Calculated properties

compound	space group	system	theory	remark	result
dissociation of adsorbed CCHCH(O)CH₂CC into adsorbed CCCH₂CH(O)CC and H on W(110)	-	-	RPBE//rev-vdW-DF2	-	activation energy from the adsorbed reactant 0.82 eV
MoO(C₂H₄)F₃* fragmentation step giving MoOF₃* + C₂H₄* on an Mo(110) slab	-	-	harmonic transition-state theory on optB88-vdW//rev-vdW-DF2	the same calculation in rev-vdW-DF2 missed its lab check on barriers	log10(kf/s⁻¹) at 200 °C 10.5; log10(kf/s⁻¹) at 300 °C 10.9; log10(kf/s⁻¹) at 400 °C 11.1; common logarithm of the rate constant of the back reaction in s⁻¹ per site, at 300 °C and unit coverages 6.0
silicon (100) surface, 2×1 dimer reconstruction, with one chlorine atom on each dimer atom	-	reaction HfCl4 → HfCl4 (which only trades Cl with the surface, and is left with no bond to it), 1.18 nm² of surface per supercell	HSE06-D3(BJ)//r2SCAN+rVV10	r2SCAN+rVV10 missed its lab check on barriers	reaction barrier from the adsorbed state 0.81 eV; ETS − E(separated reactants) 0.37 eV
WOF₃	#19	-	r2SCAN+rVV10//rev-vdW-DF2	not checked against measurements; open d shells are described poorly without a U	E_form (from solid W and O₂ gas and F₂ gas) -2.66 eV atom⁻¹
P63mc ZnO containing 2.6×10²¹ cm⁻³ of I_O substitutional defects (6.25% of O sites)	-	non-SOC calculation, ordered array of neutral impurities, host at its undoped r2SCAN lattice constants	LAK on r2SCAN geometries	the same calculation in HSE06 missed its lab check	optical effective mass along the c axis (undoped host, rigid bands, same electron concentration) 0.567 m_e; Drude effective mass transverse to the c axis of the dopant-free host with the same number of electrons in rigid bands 0.586 m_e
monoclinic HfO₂	-	Moᵢ defect, charge +1, spin 1/2, about C1 symmetry, nucleus: Hf with 7 O at 2.04 to 2.26 Å, 4.93 Å from the atom with the most spin	PBEsol on HSE06 geometries	hardly checked against measurements for such a metal; the isotropic part lacks core polarization	¹⁷⁷Hf isotropic hyperfine parameter a_iso 18.2 MHz; b(¹⁷⁷Hf) in A∥ = a + 2b 1.11 MHz
inward migration of O at the IrSi(011) surface with Si termination	-	axes b < a < c, 1.3 O atoms/nm², from its most stable site on the surface to that up to 2.15 Å deep	r2SCAN+rVV10 on rescaled rev-vdW-DF2 geometries	not checked against measurements	ZPE-uncorrected overall barrier 2.87 eV
gas-phase reaction Co(thd)3 → Co(thd)2 + thd	-	thd: 2,2,6,6-tetramethyl-3,5-heptanedionato	r2SCAN-D4//PBE0-D3(BJ)	not checked against measurements; the functionals disagree widely	bond-breaking enthalpy at 298 K 282.6 kJ/mol